DFT results

O vacancy with added NH near the interface of SiO2 on relaxed Si0.25Ge0.75(001), 0.0 Å from interface 1 on the amorphous SiO2 side
functional: HSE06 hybrid DFT
remark: one site in one model; shallow levels aren't counted
stable charge across the gap of Si0.25Ge0.75: 0.00 e